First-principles data

Within r²SCAN+rVV10 with HSE06 band edges, Te (10-10) with a P2O5 (100) overlayer is found to have a VBO (P2O5 relative to Te) of -6.18 eV and a CBO (P2O5 relative to Te) of 1.01 eV.
Within r²SCAN+rVV10 with HSE06 band edges, VFeSb (110) with a BiOBr (001) overlayer is found to have a VBO (BiOBr relative to VFeSb) of -2.66 eV.
La2Zr2O7 (110) with a DyCl3 (021) overlayer was studied in r²SCAN+rVV10 with HSE06 band edges (remark: 4f levels left out), where its VBO (DyCl3 relative to La2Zr2O7) equals 0.32 eV and its CBO (DyCl3 relative to La2Zr2O7) equals -0.44 eV.
CdSnAs2 (100) with an InP (100) overlayer, fit 3 was studied in r²SCAN+rVV10 with dielectric-dependent hybrid r²SCAN band edges (remark: not checked against measurements), where its VBO (InP relative to CdSnAs2) equals -0.51 eV and its CBO (InP relative to CdSnAs2) equals 0.83 eV.